First-principles data

| crystal | space group | case | method | remark | result |
|---|---|---|---|---|---|
| K2PdCl6 (potassium palladium chloride) | Fm-3m | (111) surface, 11.5 Å thick film | DFT-PBE | - | surface energy 0.06 J/m2 |
| PbSnSSe | R3m | - | PET-OMat-S (machine-learned potential) | - | volume 27.5 Å³/atom |
| WZrSi2 (tungsten zirconium silicide) | Pmc21 | (010) surface, 20.0 Å thick film | SevenNet-0 (machine-learned potential) | - | surface energy 2.15 J/m2 |
| Cu6TeS2Se3 | P3m1 | - | DFT-PBEsol | - | density of states within about 0.4 eV of the Fermi level 0.340 states/eV per atom |
| Ga4NAs2Sb | Pmm2 | Cd dopant on a Ga site (next to 2 N), 1/16 substitution | DFT (r2SCAN) | - | substitution energy -0.21 eV |
| Mn-Fe compound MnFe6 | C2/m | (100) surface, 10.1 Å thick film | DFT (r2SCAN) | doubtful | work function 4.39 eV |
| YLuB4C4 | P4/m | - | DFT (r2SCAN) | - | transverse speed of sound in a polycrystal 4.686 km/s; elastic Debye temperature 717.5 K |
| (100) Ag3Cl2Br surface | Immm | 6.0 Å thick film | DFT-PBE | - | electron affinity 4.81 eV |
| Co-Pt-Ag-Al compound CoPtAgAl | F-43m | - | MACE-MPA-0 (machine-learned potential) | - | volume 14.6 Å³/atom |
| (001) rock-salt AgCl surface | - | 14.0 Å thick film | DFT-PBE | - | surface energy 0.12 J/m2 |
| In2Al2PSb3 | R3m | Si substituting for P, 1 in 4 | DFT (r2SCAN) | - | density of states within about 0.4 eV of the Fermi level 0.141 states/eV per atom |
| W4Se7Te | P3m1 | - | HSE03 | - | calculated widest gap near the Fermi level 1.008 eV; calculated gap between filled and empty levels 1.008 eV |
| HgZnTe2 (mercury zinc telluride) | P-4m2 | Bi dopant on a Te site, x_Bi = 25% | DFT-PBEsol | - | lattice constant c 6.572 Å; mean distance from the doped site to its 4 nearest neighbours 2.757 Å; change in volume per atom 1.106 % |
| VNiSi (vanadium nickel silicide) | F-43m | (110) surface, 7.8 Å thick film | DFT-PBE | - | calculated band gap 0.00 eV |
| SnCuO2 (tin copper oxide) | P4mm | 2D sheet, 2-layer-thick film | DFT (LDA) | doubtful | work function 5.28 eV |
| NaMo3Se3 (sodium molybdenum selenide) | P63/m | (0001) surface, 4.5 Å thick film | PET-OMAD-S (machine-learned potential) | - | surface energy 0.99 J/m2 |
| Cs2CdHgCl6 (cesium cadmium mercury chloride) | Fm-3m | - | DFT (LDA) | - | electron effective mass 0.19 m_e |
| Pd-Ag-Sn compound Pd2AgSn2 | P3m1 | (11-20) surface, 4.4 Å thick film | DFT-PBE | doubtful: it includes the strain energy of another functional's geometry | surface energy 0.76 J/m2 |
| PtPdSi | F-43m | (110) surface, 4.1 Å film | DFT-PBE | - | density of states within about 0.2 eV of the Fermi level 0.427 states/eV per atom |
| Ti-Co-Al compound TiCo4Al | F-43m | neutral Co on the Al site, simulation box of 24 atoms | DFT (r2SCAN) | - | mean outward shift of the defect site's first shell of neighbours -0.024 Å; largest shift of a host atom 0.097 Å |
| (110) Heusler NbRu2Al surface | - | 6.5 Å thick film | DFT-PBEsol | - | calculated band gap 0.00 eV |
| Cu-In-Al compound Cu2InAl3 | Fmm2 | (110) surface, 4.4 Å thick film | DFT-PBE | - | calculated band gap 0.00 eV |
| AgTlSe (silver thallium selenide) | Pnma | (010) surface, 6.9 Å thick film | PET-MAD-S 1.6 (machine-learned potential) | - | surface energy 0.29 J/m2 |
| NbSeTe | P-3m1 | - | DFT (LDA) | - | density of states within about 0.2 eV of the Fermi level 1.004 states/eV per atom |